Computed values

Crystal  Space group  Theory  Average distance from Sc to its 4 nearest neighbors [Å]
scandium gallium nitride (Sc2GaN3)  Cmc21  PBEsol  2.139
ordered Ga0.25Sc0.75N  Pm  PBE  2.147
ordered Sc0.375In0.125Ga0.5N  P1  PBEsol  2.074
scandium gallium oxide (ScGaO3)  Cm  PBEsol  2.030
gallium scandium nitride (Ga2ScN3)  Cm  PBE  2.073
cadmium scandium indium selenide (CdScInSe4)  P222  PBE  2.601
Ga4ScAl3O12  P1  PBEsol  2.045
gallium scandium aluminum oxide (Ga4Sc3AlO12)  P1  PBEsol  2.028